According to r²SCAN, the (10-13) surface of LuCuTe2 (P3m1) has a surface energy of 0.32 J m⁻².
According to r²SCAN, La$_{10}$Si$_8$O$_3$ (P6/mmm, No. 191) has a total magnetic moment per atom of 0.00 μB per atom.